We ran r²SCAN on HSE06 geometries on the N_i defect in AlN (charge 0, spin 1/2, about Cs symmetry, nucleus: Al with 4 N at 1.83 to 1.88 Å, 1.83 Å from the atom with the most spin) (remark: the isotropic part lacks core polarization) and found that its a_iso(²⁷Al) is -24.4 MHz and its ²⁷Al dipolar hyperfine coupling b (A∥ = a_iso + 2b) is 0.57 MHz.
When the Ge_Al-H_i complex in α-Al2O3 (R-3c) (charge +1, spin 1/2, about C1 symmetry, nucleus: Al with 6 O at 1.83 to 1.99 Å, 3.45 Å from the atom with the most spin) is calculated with HSE (remark: this charge is never the stable one; the isotropic part lacks core polarization), the a_iso(²⁷Al) is 12.2 MHz and the ²⁷Al dipolar hyperfine coupling b (A∥ = a_iso + 2b) is 1.36 MHz.
When the Al_Si-C_i complex in 4H-CSi (4H polytype, charge 0, spin 1/2, on the quasi-cubic site of Si, about Cs symmetry, nucleus: Al with 5 C at 1.94 to 2.17 Å, part of the defect, 2.17 Å from the atom with the most spin) is calculated with PBEsol on HSE06 geometries (remark: the isotropic part lacks core polarization), the a_iso(²⁷Al) is -4.57 MHz and the ²⁷Al dipolar hyperfine coupling b (A∥ = a_iso + 2b) is -0.38 MHz.